Calculated properties

When intermetallic WPt2 (space group #63) is calculated with DFT (r2SCAN), the bulk modulus B is 315 GPa. When the magnesium iron oxide Mg7Fe2O9 (space group #12) is calculated with r2SCAN+U, the ΔHf is -2.68 eV atom⁻¹.